Simulation summary

Tantalum in an interstitial position in monoclinic hafnium oxide (spin magnetic moments of 0 and 1 μB in charge states +1 and 0, respectively) was studied in DFT-r2SCAN (remark: the host also self-traps holes; such values missed their lab check), where its emission width at 0 K (hole capture at charge 0) equals 0.38 eV.